| Crystal | Case | Functional | Remark | Result |
|---|---|---|---|---|
| pristine (110) face of NiAl | ordered monolayer of the carboxylic acid C13H23F3O2 (R-COOH → RCOO* + ½ H2, R = 12,12,12-trifluorododecyl) | optB88-vdW on rev-vdW-DF2 geometries | not checked against measurements; a small difference, which magnifies errors | ΔE per added molecule (2.89 → 3.46 molecules/nm², ΔE < 0 favorable) -3.1 eV; ΔE per added molecule (3.46 → 4.33 molecules/nm², ΔE < 0 favorable) -3.4 eV |
| pristine (10-10) face of AlN | ordered monolayer of the phosphonic acid C2H7O3P (R-PO(OH)2 → RPO3H* + H*, R = ethyl, H* on a surface anion) | optB88-vdW on rev-vdW-DF2 geometries | not checked against measurements; a small difference, which magnifies errors; at one density or more, protons moved, so the layer isn't quite the equation's product | ΔE per added molecule (2.59 → 3.24 molecules/nm², ΔE < 0 favorable) -7.5 eV |
| (0001) face of bare ruthenium | ordered monolayer of the amine C10H6F17N (R-NH2 → RNH2*, R = 1H,1H,2H,2H-perfluorodecyl) | r2SCAN+rVV10 on rev-vdW-DF2 geometries | not checked against measurements; a small difference, which magnifies errors | ΔE per added molecule (2.27 → 2.65 molecules/nm², ΔE < 0 favorable) -2.1 eV; ΔE per added molecule (2.65 → 3.17 molecules/nm², ΔE < 0 favorable) -1.6 eV |
| pristine (110) face of RuO2 | ordered monolayer of the carboxylic acid C9H18O2 (R-COOH → RCOO* + H*, R = octyl, H* on a surface anion) | r2SCAN+rVV10 on rev-vdW-DF2 geometries | not checked against measurements; r2SCAN+rVV10's magnetism here may be an artefact; a small difference, which magnifies errors; at one density or more, not every molecule is bonded to the surface; at one density or more, protons moved, so the layer isn't quite the equation's product; at one density or more, without spin, though the layer may be magnetic | ΔE per added molecule (3.40 → 5.10 molecules/nm², ΔE < 0 favorable) -1.4 eV |
| bare rutile TiO2(110) | ordered monolayer of the amine C6H7N (R-NH2 → RNH2*, R = phenyl) | optB88-vdW on rev-vdW-DF2 geometries | not checked against measurements; sensitive to the slab's thickness; a small difference, which magnifies errors | ΔE per added molecule (2.61 → 3.49 molecules/nm², ΔE < 0 favorable) -1.1 eV |
| bare rutile GeO2(110) | ordered monolayer of the alcohol C18H38O (R-OH → RO* + H*, R = octadecyl, H* on a surface anion) | r2SCAN+rVV10 on rev-vdW-DF2 geometries | not checked against measurements; sensitive to the slab's thickness; a small difference, which magnifies errors; at one density or more, protons moved, so the layer isn't quite the equation's product | ΔE per added molecule (2.80 → 3.74 molecules/nm², ΔE < 0 favorable) -3.1 eV; ΔE per added molecule (3.74 → 4.20 molecules/nm², ΔE < 0 favorable) -1.4 eV |
| (100) face of bare copper | ordered monolayer of the phosphonic acid C11H23O3P (R-PO(OH)2 → RPO3H* + ½ H2, R = undec-10-enyl) | BEEF-vdW on rev-vdW-DF2 geometries | not checked against measurements; a small difference, which magnifies errors | ΔE per added molecule (3.94 → 4.51 molecules/nm², ΔE < 0 favorable) -2.1 eV |
| bare wurtzite ZnO(10-10) | ordered monolayer of the carboxylic acid C7H5F9O2 (R-COOH → RCOO* + H*, R = 1H,1H,2H,2H-perfluorohexyl, H* on a surface anion) | rev-vdW-DF2 | not checked against measurements; a small difference, which magnifies errors | ΔE per added molecule (1.99 → 2.39 molecules/nm², ΔE < 0 favorable) -2.1 eV; ΔE per added molecule (2.39 → 2.98 molecules/nm², ΔE < 0 favorable) -3.0 eV |
| bare hexagonal La2O3(0001) | ordered monolayer of the amine C8H19N (R-NH2 → RNH2*, R = octyl) | optB88-vdW on rev-vdW-DF2 geometries | not checked against measurements; a small difference, which magnifies errors | ΔE per added molecule (2.99 → 3.74 molecules/nm², ΔE < 0 favorable) -1.8 eV; ΔE per added molecule (3.74 → 4.99 molecules/nm², ΔE < 0 favorable) -0.5 eV |
| (111) face of bare rhodium | ordered monolayer of the thiol C6H5F9S (R-SH → RS* + ½ H2, R = 1H,1H,2H,2H-perfluorohexyl) | r2SCAN+rVV10 on rev-vdW-DF2 geometries | not checked against measurements; a small difference, which magnifies errors | ΔE per added molecule (2.30 → 2.68 molecules/nm², ΔE < 0 favorable) -3.4 eV; ΔE per added molecule (2.68 → 3.22 molecules/nm², ΔE < 0 favorable) -2.7 eV |
| pristine (10-10) face of GaN | ordered monolayer of the thiol C2H6S (R-SH → RS* + H*, R = ethyl, H* on a surface anion) | optB88-vdW on rev-vdW-DF2 geometries | not checked against measurements; a small difference, which magnifies errors | ΔE per added molecule (2.43 → 3.04 molecules/nm², ΔE < 0 favorable) -3.1 eV; ΔE per added molecule (3.04 → 4.06 molecules/nm², ΔE < 0 favorable) -2.9 eV |
| pristine (110) face of RuAl | ordered monolayer of the thiol C11H25NS (R-SH → RS* + ½ H2, R = 11-aminoundecyl) | BEEF-vdW on rev-vdW-DF2 geometries | not checked against measurements; r2SCAN+rVV10's magnetism here may be an artefact; a small difference, which magnifies errors | ΔE per added molecule (3.19 → 3.99 molecules/nm², ΔE < 0 favorable) -3.0 eV; ΔE per added molecule (3.99 → 5.32 molecules/nm², ΔE < 0 favorable) -1.3 eV |
| (111) face of bare nickel | ordered monolayer of the sulfonic acid C4H10O3S (R-SO3H → RSO3* + ½ H2, R = butyl) | rev-vdW-DF2 | not checked against measurements; a small difference, which magnifies errors | ΔE per added molecule (3.21 → 3.85 molecules/nm², ΔE < 0 favorable) -0.7 eV; ΔE per added molecule (3.85 → 4.81 molecules/nm², ΔE < 0 favorable) -1.6 eV |
| bare Nb(110) | ordered monolayer of the amine C4H11N (R-NH2 → RNH2*, R = butyl) | optB88-vdW on rev-vdW-DF2 geometries | not checked against measurements; a small difference, which magnifies errors | ΔE per added molecule (3.72 → 4.34 molecules/nm², ΔE < 0 favorable) -1.3 eV; ΔE per added molecule (4.34 → 5.21 molecules/nm², ΔE < 0 favorable) -0.6 eV |
| pristine m-WO3(001) | ordered monolayer of the carboxylic acid C12H25NO2 (R-COOH → RCOO* + H*, R = 11-aminoundecyl, H* on a surface anion) | r2SCAN+rVV10 on rev-vdW-DF2 geometries | not checked against measurements; a small difference, which magnifies errors; at one density or more, protons moved, so the layer isn't quite the equation's product | ΔE per added molecule (1.84 → 3.69 molecules/nm², ΔE < 0 favorable) -2.4 eV |
| (110) face of bare molybdenum | ordered monolayer of the thiol C11H25NS (R-SH → RS* + ½ H2, R = 11-aminoundecyl) | rev-vdW-DF2 | not checked against measurements; a small difference, which magnifies errors | ΔE per added molecule (3.58 → 4.09 molecules/nm², ΔE < 0 favorable) -3.1 eV; ΔE per added molecule (4.09 → 4.77 molecules/nm², ΔE < 0 favorable) -3.1 eV |
| bare β-Mo2N(001) | ordered monolayer of the thiol C8H18S (R-SH → RS* + ½ H2, R = octyl) | BEEF-vdW on rev-vdW-DF2 geometries | not checked against measurements; r2SCAN+rVV10's magnetism here may be an artefact; the uncoated surface has a lower, rebuilt form; a small difference, which magnifies errors | ΔE per added molecule (3.69 → 5.54 molecules/nm², ΔE < 0 favorable) -1.4 eV |
| pristine (100) face of ZrN | ordered monolayer of the carboxylic acid C13H26O2 (R-COOH → RCOO* + ½ H2, R = dodecyl) | optB88-vdW on rev-vdW-DF2 geometries | not checked against measurements; a small difference, which magnifies errors | ΔE per added molecule (3.18 → 3.82 molecules/nm², ΔE < 0 favorable) -5.0 eV; ΔE per added molecule (3.82 → 4.77 molecules/nm², ΔE < 0 favorable) -4.4 eV |
| bare rutile SnO2(110) | ordered monolayer of the phosphonic acid C10H6F17O3P (R-PO(OH)2 → RPO3H* + H*, R = 1H,1H,2H,2H-perfluorodecyl, H* on a surface anion) | rev-vdW-DF2 | not checked against measurements; sensitive to the slab's thickness; a small difference, which magnifies errors; at one density or more, protons moved, so the layer isn't quite the equation's product | ΔE per added molecule (1.86 → 2.33 molecules/nm², ΔE < 0 favorable) -4.2 eV |
| pristine m-ZrO2(001) | ordered monolayer of the phosphonic acid C10H6F17O3P (R-PO(OH)2 → RPO3H* + H*, R = 1H,1H,2H,2H-perfluorodecyl, H* on a surface anion) | rev-vdW-DF2 | not checked against measurements; the surface may rebuild to a lower form; a small difference, which magnifies errors; at one density or more, protons moved, so the layer isn't quite the equation's product; at one density or more, includes a rearrangement of the surface; at one density or more, the reference surface relaxed to a lower form | ΔE per added molecule (1.86 → 2.48 molecules/nm², ΔE < 0 favorable) -3.3 eV |